First-principles data

- Ba2AcNb7O17 (P2/m), wavelength: 555, thickness: 200: DFT (r2SCAN) chroma C* 10, share of sunlight that a flat surface absorbs 70 %, transmittance of daylight through a film 200 nm thick 1 %, contrast of the reflectance between polarisations at 555 nm 15 points
- MoOs₂Zn (Fm3̄m, cubic): DFT (r2SCAN) net magnetic moment 0.00 μB/atom